Calculated properties

* O-covered Mo(110) (0.50 ML, threefold sites, 2×1), surface Mo atom (bonded to O and 10 Mo, and to I of the adsorbate; 1.1 Å below the adsorbate-free surface's top heavy atom) beside intact adsorbed SiH2I2, θ = 0.89 nm⁻²: RPBE ΔSCF on r2SCAN+rVV10 geometries (remark: its lab check passed, but had no case like this; at best metastable, as a reacted form is lower) binding energy E_b of the molybdenum 3d5/2 level with respect to the Fermi energy after calibration to one experimental line 228.03 eV, E_B(Mo 3d5/2) − E_B(substrate Mo 3d5/2) 0.13 eV